DFT results

At the PBEsol level, AuInGe2O6 [R3] shows a lowest zone-center optical phonon frequency (negative if imaginary) of 89.37 cm^-1.
At the PBEsol level, TaMoCuPt [Pmmm] shows a lowest zone-center optical phonon frequency (negative if imaginary) of 112.2 cm^-1, an EPC constant λ of 0.723 and an electron MFP at room temperature of 3.687 nm.